First-principles data

Formula, System, Functional, Remark, Result
"TiSi2(001) (Strukturbericht C54, clean surface)", "C atom (bonded to 2 Si and 3 Ti of the surface) of reacted CF (split into C (on Si and Ti) and F (on Ti)), coverage 0.64 per nm²", PBEsol ΔSCF on r²SCAN+rVV10 geometries, "its lab check passed, but had no case like this; the thin slab distorts; the surface is metastable, as it has a lower form; other products may be lower", "core-level C 1s binding energy (from the Fermi level, calibrated to one measured line) 282.95 eV"
bare GaAs(110) surface, "surface Ga atom (bonded to 2 As, and to F of the adsorbate; 0.3 Å below the adsorbate-free surface's top heavy atom) beside reacted NF3 (split into FN (on As and Ga) and 2 × F (on Ga)), coverage 0.74 per nm²", PBEsol ΔSCF on r²SCAN+rVV10 geometries, "its lab check passed, but had no case like this; its calibration, in a metal, may not carry over; other products may be lower", "core-level Ga 2p3/2 binding energy (from the vacuum level of the adsorbate-free surface, calibrated to one measured line) 1121.97 eV"
"NiCl2 + CH4 → NiH(CH3)Cl2 (gas phase, oxidative addition)", -, transition-state theory with Eckart tunneling on ωB97M-V//ωB97X-D3(BJ), "this method missed its lab check on rates; needs a change of spin, so may be far slower; may be far slower at low pressure; a path in another spin may be far faster", "log10 of the rate constant in cm³ molecule⁻¹ s⁻¹ (100 °C, triplet path, high-pressure limit) -50.0; log10 of the rate constant in cm³ molecule⁻¹ s⁻¹ (200 °C, triplet path, high-pressure limit) -41.5; log10 of the rate constant in cm³ molecule⁻¹ s⁻¹ (300 °C, triplet path, high-pressure limit) -35.9; log10 of the rate constant in cm³ molecule⁻¹ s⁻¹ (400 °C, triplet path, high-pressure limit) -31.9"
unsupported (101) nanosheet comprising 8 cationic layers of orthorhombic Pca21-Hf0.5Zr0.5O2, "polar axis c, Hf and Zr in alternate planes, with 3 × (O replaced by 2 F) on each face per 37 Å² cell", r²SCAN+rVV10, not checked against measurements; the bare film is only metastable; it may have no barrier to the lower form; only metastable, "change in ionisation energy from the bare film (from the bulk band edge, mean of both faces) 2.91 eV"
the reaction CH3* → CH2* + H* on Si-terminated TaSi2(10-12) precovered with 7.9 CH3 per nm², 1.53 nm² cell, RPBE//rev-vdW-DF2, "the surface itself rearranges; the layer rearranges into a higher form than its reference, and a lower one may exist; the layer has a lower arrangement that the search missed", activation barrier from the adsorbed reactant 0.63 eV
Ga-Zn-O in the amorphous phase (Ga:Zn at. ratio 1:2), "Ga atom (bonded to 4 O at 1.82 to 1.87 Å), defect-free, quenched sample 3", HSE06 on r²SCAN geometries, "such values missed their lab check; a learned potential made the glass; the sign means little, as η is near 1", quadrupole coupling C_Q of ⁷¹Ga -18.4 MHz
wurtzite GaN with Zn on 8.33% of the cation sites and Si on 8.33% of the cation sites, "(0001) film at -2% biaxial strain, one quasi-random Ga40Zn4Si4N48 cell, uniform polarization reversal through the layered hexagonal structure", HSE06 on r²SCAN+rVV10 geometries, not checked against measurements, switching barrier 651.8 meV per formula unit
(0001) GaN capped with Al2O3, Ga atom (bonded to 2 O at 1.84 to 1.97 Å and 2 N at 1.94 to 1.95 Å; 2.1 Å from the defect's centre; 0.3 Å into the GaN from the interface at the Ga face (0001) of GaN) at interstitial H (charge +1; 1.3 Å into the GaN from the interface at the Ga face (0001) of GaN) in a stack, HSE06 ΔSCF, atoms' shifts narrowly missed their lab check; one small model of the interface; the glass has partly ordered, core-level Ga 2p binding-energy shift (relative to the same atom without the defect) 1.01 eV
CH adlayer/Al-terminated D0₂₃-ZrAl3(110), 1.47 nm² cell, r²SCAN+rVV10//rev-vdW-DF2, not checked against measurements; the surface itself rearranges, "mean formation energy per adsorbate (10.2 per nm², against CH4(g) and H2(g)) 1.64 eV"
3C-silicon carbide, "Mn substitutional on Si (Mn_Si), 3C polytype, charge 0, spin 3/2, about Cs symmetry, nucleus: Si with 4 C at 1.85 to 1.89 Å, 3.13 Å from the atom with the most spin", DD-PBE0 on HSE06 geometries, -, net spin on the atom (in its Voronoi cell) 0.025 electrons
HCO adsorbed on the MeCp-precovered Ru(0001) surface (1.9 MeCp/nm²), 1.59 nm² cell, rev-vdW-DF2, an adsorbed state may be short-lived, shortest bond from adsorbate C to surface Ru 1.98 Å; shortest bond from adsorbate O to surface Ru 2.15 Å; C-H bond length within the adsorbate 1.12 Å; C-O bond length within the adsorbate 1.28 Å
interstitial O atom beneath the Al3Ta(110) surface with Al termination, "1.4 O atoms/nm², most stable site 2.15 to 5 Å deep", rev-vdW-DF2, this method missed its lab check on pure metals, "absorption energy (O taken from gaseous H2O minus H2, negative if exothermic) 0.48 eV; energy relative to O on the surface 2.11 eV"
"Si(100)-(2×1), with one OH and one H on each dimer, and every OH on the same side of the row", "surface O atom (bonded to H and Si, and to Si of the adsorbate; donating an H bond to O; 0.1 Å below the adsorbate-free surface's top heavy atom) beside intact adsorbed SiH2, coverage 0.85 per nm²", r²SCAN on r²SCAN+rVV10 geometries, "the surface is metastable, as it has a lower form; at best metastable, as a reacted form is lower", "Bader charge of O (ground state) -1.59 e; Bader charge of O (with the core hole, counting its charge) -0.98 e"
wurtzite beryllium oxide, "B substitutional on Be (B_Be), net spin 0 μB at charge -1 and 1 μB at charge -2", HISS, "it has rearranged away from the named sites; one charge is never the lowest (negative U); one vibration describes it poorly; such barriers missed their lab check, and real ones can be far lower", classical capture barrier from the configuration-coordinate curves (electron capture at charge -1) 0.59 eV
gold on the silicon site near the Si4O5N2/silicon(001) interface, 3.4 Å into the Si from interface 1, HSE06, one site in one model; shallow levels aren't counted, stable charge with the Fermi level at the VBM of Si 1 e; stable charge with the Fermi level at the CBM of Si -1 e
α-bismuth(III) selenide, Cr interstitial (Cr_i), r²SCAN+rVV10, -, Bader charge of the Cr atom (defect charge +3) 1.26 e; Bader charge of the Cr atom (defect charge +2) 1.15 e; Bader charge of the Cr atom (defect charge +1) 1.01 e
gaseous Ir(PF3)4, name: tetrakis(trifluorophosphine)iridium, binary-encounter-Bethe (BEB) theory on G0W0 levels//ωB97X-D3(BJ), not checked against measurements, total electron-impact ionization cross section at 50 eV 24.3 Å²; total electron-impact ionization cross section at 70 eV 28.0 Å²; total electron-impact ionization cross section at 100 eV 29.3 Å²; total electron-impact ionization cross section at 200 eV 26.1 Å²; total electron-impact ionization cross section at 500 eV 16.9 Å²; total electron-impact ionization cross section at 1000 eV 10.7 Å²
wurtzite gallium nitride, "Be-Al pair (Be_Ga–Al_Ga), charge 0, spin 1/2, about Cs symmetry, nucleus: N with 4 Ga at 1.95 Å, 2.99 Å from the atom with the most spin, mean of 2 alike", DD-PBE0 on HSE06 geometries, -, isotropic ¹⁴N hyperfine coupling a 3.40 MHz; axial ¹⁴N hyperfine coupling b (A∥ = a + 2b) 2.59 MHz; quadrupole coupling eQVzz/h of ¹⁴N 0.23 MHz; net spin on the atom (in its Voronoi cell) 0.045 electrons
amorphous 1:3:6 indium-gallium-zinc oxide, "O atom (bonded to 1 In, 1 Ga and 2 Zn; 3.23 Å from the defect) at interstitial H (charge -1; as H on metal; nearest metals Zn at 1.6 Å, In at 2.2 Å, Zn at 2.6 Å, Ga at 2.7 Å and Ga at 3.1 Å)", r2SCAN, "such values missed their lab check; a learned potential made the glass; usually not the lowest form at this charge; includes a lasting rearrangement of the glass; the sign means little, as η is near 1", quadrupole coupling C_Q of ¹⁷O 2.22 MHz; field-gradient asymmetry η 0.91
the second intermediate in the aqueous cleavage of the Si-O bond of Si(NH2)3-OSiH3 (a cluster model of silicon oxynitride) by H2PO4⁻, "3 further explicit waters, etchant at 1 mol/L, associative path; at this point: adduct", ωB97M-V/SMD//B3LYP-D4, -, Si-O Wiberg bond order (bond to the leaving group) 0.69; intrinsic atomic orbital charge on the central Si 1.80 e; intrinsic atomic orbital charge on the leaving O -1.02 e
zinc-blende indium phosphide, "Si-O pair (Si_In–O_P), charge 0, Cs symmetry, local vibrational mode: the 5th highest of 8, mostly of atoms other than the defect's O and Si, in a phonon gap", r2SCAN, "its lab check passed, but had no case like this", isotope shift of the harmonic wavenumber (¹⁸O in place of ¹⁶O at the defect's O) -0.8 cm-1; isotope shift of the harmonic wavenumber (³⁰Si in place of ²⁸Si at the defect's Si) -0.3 cm-1
ferroelectric orthorhombic hafnia, "Ti substitutional on Hf (Ti_Hf), charge -2, spin 1, about C1 symmetry, nucleus: Hf with 7 O at 2.04 to 2.23 Å, 3.88 Å from the atom with the most spin", HSE06, the electron may be partly the host's own, net spin on the atom (in its Voronoi cell) 0.004 electrons; net d spin on the atom (in its PAW sphere) 0.004 electrons
O-precovered Rh(211) (5.6 O per nm²) with adsorbed CCH2CHC, 1.07 nm² cell, rev-vdW-DF2, "this method missed its lab check on clean surfaces; the layer rearranges into a higher form than its reference, and a lower one may exist; the search may have missed a lower arrangement of the layer", formation energy (against CH4(g) and H2(g)) 4.17 eV; change in adsorption energy from the clean surface (positive if weaker) 0.71 eV
polar orthorhombic HfO2 (space group 29) with cation-site Al at 12.5% and compensating O vacancies on 3.12% of the O sublattice, "clamped to the polar phase's (111) plane at 0% biaxial strain, in its own lowest orientation, one quasi-random Hf28Al4O62 cell", r²SCAN+rVV10, -, mean Bader charge of Al 2.59 e; mean Bader charge of Hf 2.72 e; mean Bader charge of O -1.40 e